Computed values

According to rev-vdW-DF2, the reaction NiO(iPr-dad)* → NiO* + iPr-dad* on Ni(111) (iPr-dad: 1,4-diisopropyl-1,4-diazabutadiene) has a breaking Ni-N bond distance at the TS of 2.99 Å, a ν_imag of the transition state (magnitude, slab frozen) of 36 cm^-1, a net charge on the adsorbate at the saddle point (Bader partitioning) of -1.19 e and a ZPE(TS) − ZPE(reactant state) of -0.06 eV.